Calculated properties

ωB97M-V//r²SCAN+rVV10 predicts that the reaction InCl3(N2H4)* + 3 H* (on O) → In vacancy holding 3 H + InCl3(N2H4)(g) at a top In atom (originally bonded to 5 O) on pristine bixbyite In₂O₃(111) surface (1.78 nm² slab cell) (remark: not checked against measurements; a state may be metastable; the last uptake includes an O atom's return to its site) has an etch product desorption energy of 3.13 eV.
RPBE//r²SCAN+rVV10 gives the reaction Al(Me2amd)2* + F* → Al vacancy + AlF(Me2amd)2(g) (Me2amd = N,N'-dimethylacetamidinate) at a top Al atom (originally bonded to 2 O and 2 F) on a-Al₂O₃ with 7.2 F/nm² (1.11 nm² slab cell) (remark: not checked against measurements; crowded by its periodic images; one patch of a glass that a learned potential made; the surface is metastable, as it has a lower form) an etch product desorption energy of 0.32 eV.
HSE06-D3(BJ)//r²SCAN+rVV10 gives the reaction Hf(C2H5)4* → Hf vacancy + Hf(C2H5)4(g) at a top Hf atom (originally bonded to 5 F and 1 O) on amorphous HfO2 with 6.7 F per nm² (1.19 nm² cell) (remark: not checked against measurements; a state may be metastable; one patch of a glass that a learned potential made; the surface is metastable, as it has a lower form) an etch product desorption energy of 3.04 eV.
rev-vdW-DF2//r²SCAN+rVV10 predicts that the reaction Al(CH3CN)* + 3 F* → Al vacancy + AlF3(CH3CN)(g) at a top Al atom (originally bonded to 5 F) on α-AlF₃(011̄2), five-coordinated site (1.92 nm² slab cell) (remark: not checked against measurements) has an etch product desorption energy of 5.19 eV.
r²SCAN+rVV10 gives the reaction Sc(acac)2* + F* → Sc vacancy + ScF(acac)2(g) at a top Sc atom (originally bonded to 6 F) on ScF₃(100) (6-fold coordinated site) (1.62 nm² slab cell) (remark: not checked against measurements; a state may be metastable; crowded by its periodic images; includes a rearrangement of the surface; the vacancy's form may be peculiar to r2SCAN+rVV10) an etch product desorption energy of 4.15 eV.
HSE06-D3(BJ)//r²SCAN+rVV10 predicts that the reaction In(PMe3)* + 3 F* → In vacancy + InF3(PMe3)(g) at a top In atom (originally bonded to 6 F) on InF₃(011̄2) surface (1.17 nm² slab cell) (remark: not checked against measurements) has an etch product desorption energy of 4.81 eV.
rev-vdW-DF2//r²SCAN+rVV10 gives the reaction Zn(dmae)* + F* → Zn vacancy + ZnF(dmae)(g) (dmae = 2-dimethylaminoethoxide) at a top Zn atom (originally bonded to 4 F and 1 O) on fluorinated wurtzite ZnO(101̄0) with 11.9 F/nm² (1.34 nm² slab cell) (remark: not checked against measurements; the surface is metastable, as it has a lower form) an etch product desorption energy of 2.96 eV.
r²SCAN+rVV10 gives the reaction Al(C2H5)3* → Al vacancy + Al(C2H5)3(g) at a top Al atom (originally bonded to 4 F and 2 O) on amorphous AlOF (reconstructed surface, 1.39 nm² cell) (remark: not checked against measurements; a state may be metastable; one site of one small amorphous model) an etch product desorption energy of 2.01 eV.
ωB97M-V//r²SCAN+rVV10 predicts that the reaction Ga(SCH3)* + 2 F* → Ga vacancy + GaF2(SCH3)(g) at a top Ga atom (originally bonded to 3 F and 2 O) on fluorinated β-Ga₂O₃(010) with 11.6×10¹⁴ F/cm² (1.37 nm² slab cell) (remark: not checked against measurements; the surface is metastable, as it has a lower form) has an etch product desorption energy of 5.48 eV.
RPBE//r²SCAN+rVV10 gives the reaction Ni(N2H4)2* + 2 Cl* → Ni vacancy + NiCl2(N2H4)2(g) at a top Ni atom (originally bonded to 5 Cl) on NiCl₂(101̄4) surface (1.44 nm² slab cell) (remark: not checked against measurements; another spin state is close in energy) an etch product desorption energy of 0.73 eV.
ωB97M-V//r²SCAN+rVV10 gives the reaction Ti(acac)3* + F* → Ti vacancy + TiF(acac)3(g) at a top Ti atom (originally bonded to 4 O and 2 F) on anatase TiO₂(101) fluorinated to 10.3 F per nm² (1.16 nm² slab cell) (remark: not checked against measurements; a state may be metastable; crowded by its periodic images) an etch product desorption energy of 3.62 eV.
ωB97M-V//r²SCAN+rVV10 predicts that the reaction La(TMEDA)* + 3 F* → La vacancy + LaF3(TMEDA)(g) (TMEDA = tetramethylethylenediamine) at a top La atom (originally bonded to 9 F) on LaF₃(0001) surface (1.33 nm² slab cell) (remark: not checked against measurements) has an etch product desorption energy of 6.10 eV.
HSE06-D3(BJ)//r²SCAN+rVV10 predicts that the reaction Hf(CH3)4* → Hf vacancy + Hf(CH3)4(g) at a top Hf atom (originally bonded to 6 F) on HfF4(100) (1.52 nm² cell) (remark: not checked against measurements) has an etch product desorption energy of 2.01 eV.
r²SCAN+rVV10 gives the reaction Ga(NMe2)2* + F* → Ga vacancy + GaF(NMe2)2(g) at a top Ga atom (originally bonded to 5 F) on fivefold-coordinated site on GaF₃(011̄2) (2.01 nm² slab cell) (remark: not checked against measurements; a state may be metastable) an etch product desorption energy of 4.65 eV.
rev-vdW-DF2//r²SCAN+rVV10 predicts that the reaction Zr(Me2amd)2* + 2 F* → ZrF2(Me2amd)2(g) (Me2amd = N,N'-dimethylacetamidinate) at the added Zr atom (originally bonded to 6 F) on β-ZrF₄(100) with one extra ZrF₄ unit (1.54 nm² slab cell) (remark: not checked against measurements) has an etch product desorption energy of 2.39 eV.
RPBE//r²SCAN+rVV10 predicts that the reaction Hf(py)* + 4 F* → HfF4(py)(g) (py = pyridine) at the added Hf atom (originally bonded to 6 F) on (100) surface of HfF₄ with one extra HfF₄ unit (1.52 nm² slab cell) (remark: not checked against measurements) has an etch product desorption energy of -0.39 eV.
r²SCAN+rVV10 predicts that the reaction Y(CH3)2* + F* → Y vacancy + YF(CH3)2(g) at a top Y atom (originally bonded to 8 F) on YF3(010) (1.66 nm² cell) (remark: not checked against measurements) has an etch product desorption energy of 6.07 eV.